First-principles data

Q: What does r²SCAN give for an O atom (bonded to 1 In, 1 Ga and 2 Zn; 2.77 Å from the defect) at an O vacancy (charge 0; the missing O was bonded to 3 Ga; nearest metals Ga at 1.7 Å, Ga at 1.9 Å, Ga at 2.4 Å, Ga at 2.8 Å and Zn at 3.3 Å) in amorphous InGaZnO4 quenched at 3 K/ps (remark: such values missed their lab check; a learned potential made the glass)?
A: The quadrupole coupling C_Q of ¹⁷O is -3.94 MHz and the field-gradient asymmetry η is 0.49.